crystal; method; result
body-centered tetragonal In(110)/fluorite-type PrH2(110), fit 4; r2SCAN+rVV10; "work of separation 1.28 J/m²; shortest distance across 2.81 Å; contact potential 2.18 eV"
F-43m InSb(110) on Fd-3m MgAl2O4(110); r2SCAN+rVV10; "work of separation 0.543 J/m²; shortest distance across 2.17 Å; interface dipole 0.0874 eV"
tetragonal KN3(101)/TiO2(100) [P4_2/mnm]; r2SCAN+rVV10; "work of separation 0.614 J/m²; shortest distance across 2.10 Å; interface dipole -0.964 eV"
fcc Pt(111)/cubic PrB6(111); r2SCAN+rVV10; "work of separation 3.56 J/m²; shortest distance across 2.15 Å; contact potential 1.77 eV"